DFT results

formula & symmetry & case & functional & r²SCAN+U-based G₀W₀ fundamental band gap [eV] & spin-conserving E$_{g}$^dir (G0W0/r²SCAN+U) [eV] & CBM exchange splitting (G0W0, r²SCAN+U starting point) [eV] & VBM spin splitting from G0W0 with an r2SCAN+U starting point [eV] \\
\hline
Mn4VO5 & I4/m & start: r²SCAN+U & G₀W₀@r2SCAN+U & 1.59 & 1.78 & 0.00 & 0.00 \\